First-principles data

Cd3Hg2STe4 (010) (space group P1), 6.7 Å thick film / GGA-PBEsol / ionization energy: 5.2 eV
Zr3CrSe6 (space group R-3), Hf substituting for Zr (site 2 of 2), 1 in 9 / HSE / net spin moment of the cell: 13.28 μB / largest spin moment on one atom: 3.921 μB